First-principles data

According to GGA-PBEsol, Li₂H₄O₂BrI (space group Pmm2) (+1% strain applied along the [001] axis) (remark: without LO-TO splitting) has a highest-frequency Γ mode without LO–TO splitting of 3370 cm^-1. According to r2SCAN meta-GGA, Pb₂Na₂S₃ (space group C2/m) (+1.5% strain along [001], no Poisson relaxation) (remark: without LO-TO splitting) has a highest-frequency Γ mode without LO–TO splitting of 254 cm^-1.